Computed values

Q: What does r2SCAN + spin-orbit coupling give for BaAg2SnSeS3 in P1 (remark: The undoped crystal's own electrons and holes change the coefficient by 10 μV/K or more up to 10¹⁸ per cm³ at 900 K, and the second set's often at heavier doping and lower temperature too. Those values hang on the gap, and on giving electrons and holes the same relaxation time. r2SCAN usually makes a gap too narrow. HSE06 gives these bands a gap of 1.21 eV)?
A: The undoped Seebeck coefficient with scattering by density of states (600 K) is -284 μV/K and the undoped Seebeck coefficient with scattering by density of states (900 K) is -176 μV/K.